low-density amorphous InGaZnO<sub>4</sub> (5.53 g/cm³), O atom (bonded to 2 In and 1 Zn; 3.95 Å from the defect) at an O vacancy holding one H (charge +1; as H on metal; the missing O was bonded to 2 In and 1 Zn; nearest metals In at 2.1 Å, In at 2.1 Å, Zn at 2.7 Å, Zn at 3.6 Å and Zn at 3.6 Å) by r2SCAN (remark: not checked against measurements; a learned potential made the glass; without the cell's charged background, about 0.2 eV higher per unit of positive charge; with the core hole its sign may differ) → initial-state oxygen 1s core-electron binding energy minus its mean value in the film without defects -0.56 eV, change in the atom's initial-state O 1s binding energy on introducing the defect 0.07 eV